| Compound | Symmetry | Case | Theory | Remark | Change in defect formation energy at -1.5% volumetric strain under hydrostatic deformation, charge state +1, Fermi level at the VBM [meV] | Change in defect formation energy at +1.5% volumetric strain under hydrostatic deformation, charge state +1, Fermi level at the VBM [meV] | E_form(ε_biax = -2%) − E_form(ε_biax = 0), (001) plane, q = +1, EF = EV [meV] | E_form(ε_biax = +2%) − E_form(ε_biax = 0), (001) plane, q = +1, EF = EV [meV] | Strain-induced shift in formation energy for charge state q = +1 with EF at the valence band maximum, uniaxial stress along [100], ε = -1% [meV] | Strain-induced shift in formation energy for charge state q = +1 with EF at the valence band maximum, uniaxial stress along [100], ε = +1% [meV] |
|---|---|---|---|---|---|---|---|---|---|---|
| monoclinic hafnium(IV) oxide | P2_1/c | carbon replacing oxygen complexed with scandium replacing hafnium (C_O–Sc_Hf), in its lowest form at each charge | HSE | the spin is unsure; the supercell may bias an open shell's anisotropy; not checked against measurements | -3 | -18 | -77 | 0 | 18 | -24 |